HSE06 predicts that SnGe2Si3C6 (P-62m) (remark: doubtful: it includes the strain energy of another functional's geometry) has a mixing energy relative to GeSiC2 and SnSiC2 in the P-6m2 structure of -29.20 meV atom⁻¹.
rVV10 predicts that Sn2GeSi3C6 (P-62m) (remark: doubtful: the cell and its end members may not have kept one structure) has a mixing energy relative to GeSiC2 and SnSiC2 in the P-6m2 structure of -26.12 meV atom⁻¹.